| formula | symmetry | system | method | remark | result |
|---|---|---|---|---|---|
| ZrSnS4 | P2/m, no. 10 | free-standing 2D crystal, 1 monolayer | PBE+D3(BJ) | - | mean distance to the nearest neighbour 2.558 Å; height between the outermost atoms 2.951 Å; lattice constant a 3.642 Å; lattice constant b 6.387 Å |
| TiAl | P-6m2, no. 187 | (11-20) face, 8.6 Å thick layer | PBEsol | - | density of states within about 0.2 eV of the Fermi level 0.911 states/eV per atom |
| Lu2TaNbO8 | P2 | neutral Lu vacancy (site 2 of 2), 24-atom cell | PBEsol | - | mean outward shift of the defect site's first shell of neighbours 0.170 Å; largest shift of a host atom 0.338 Å |
| Al3GaSb3As | R3m, no. 160 | - | HSE06@PBE | - | theoretical band gap 0.94 eV |
| InI | Cmcm | (001) surface, 4.7 Å film | PBE | - | electron affinity 3.29 eV |
| In4Ga3As7 | P1, no. 1 | neutral gallium-on-arsenic antisite defect (next to 1 Ga and 3 In), 28-atom supercell, referenced to the pure elements | AM05 | doubtful: it includes the strain energy of another functional's geometry | defect formation energy 1.92 eV |
| PdSb2 | Pa-3 | (001) surface, 12.9 Å film | SevenNet-l3i5 (machine-learned potential) | - | surface energy 0.41 J/m2 |
| SnGeO4 | Pmn21 | Bi substituting for Ge, 1 in 4 | PBE | - | substitution energy 2.50 eV |
| CoAuSi2 | Pmn21 | - | PBE | - | energy of formation -0.13 eV/atom |
| PbZnS2 | R3m, no. 160 | - | PET-MAD-S 1.6 (machine-learned potential) | - | lowest optical phonon at the zone centre (negative if imaginary) 41.47 cm⁻¹ |
| FeB-type TiSi | - | (001) face, 7.4 Å thick layer | PBEsol | - | mean distance to the nearest neighbour 2.442 Å; distance between the film's outermost nuclei 6.568 Å; shortest distance between two atoms 2.355 Å |
| PtPdSi | I-4m2, no. 119 | - | PBE | - | volume 15.8 Å³/atom |
| Y2HfB6 | R-3m, no. 166 | - | PBEsol | - | energy of formation -0.75 eV/atom |
| CaV2O6 | C2/m | (110) surface, 13.7 Å film | PBE | - | theoretical smallest direct gap 2.555 eV |
| PtNiGeSi | Pmc21, no. 26 | (010) face, 11.8 Å thick layer | PBE | - | density of states within about 0.2 eV of the Fermi level 0.475 states/eV per atom |
| CdHg2Zn3Se6 | Cm, no. 8 | (010) face, 12.7 Å thick layer | HSE06@PBE | - | electron affinity 4.52 eV |